First-principles data

the reaction NH3* → NH2* + H* on Ru(0001) precovered with 0.6 cymene per nm², 1.59 nm² cell, cymene: p-cymene by harmonic transition-state theory on r²SCAN+rVV10//rev-vdW-DF2 (remark: the same calculation in rev-vdW-DF2 missed its lab check on clean surfaces' barriers) => log10 of the forward rate constant in s⁻¹ at 200 °C 0.7, log10 of the forward rate constant in s⁻¹ at 300 °C 2.9, log10 of the forward rate constant in s⁻¹ at 400 °C 4.4, log10 of the reverse rate constant in s⁻¹ at 300 °C, per site at unit coverages 0.2